When an O atom (bonded to 3 In and 1 Zn; 3.85 Å from the defect) at an O vacancy holding one H (charge +1; as H on metal; the missing O was bonded to 1 In and 3 Zn; nearest metals Zn at 1.9 Å, Zn at 2.3 Å, In at 2.6 Å, Zn at 2.9 Å and Ga at 3.2 Å) in a-InGaZnO4 obtained at a quenching rate of 270 K ps⁻¹ is calculated with LAK on r²SCAN geometries (remark: such values missed their lab check; a learned potential made the glass; includes a lasting rearrangement of the glass), the quadrupole coupling C_Q of ¹⁷O is 1.42 MHz.